DFT results

Compound & Space group & System & expt. & Method & Calculated VBM–CBM gap [eV] \\
\hline
monoclinic ordered In0.5Ga0.5As & Cm & Cm chemical order, 61% hetero-pairs & In0.5Ga0.5As (alloy, F-43m): band gap 0.75 eV & HSE & 0.70 \\